Simulation summary

| formula | case | theory | remark | mean ICOHP for Br-Zr pairs where the added Br binds to 2 Zr [eV] | ICOBI_avg (Br–Zr) for added Br with 2 Br–Zr bonds |
|---|---|---|---|---|---|
| m-ZrO2(-111) with 4.5 bridging OH nm⁻², after Br substitution of 4.5 OH nm⁻² | 1.33 nm^2 surface supercell | r²SCAN+rVV10 | from a provisional projection | -2.60 | 0.47 |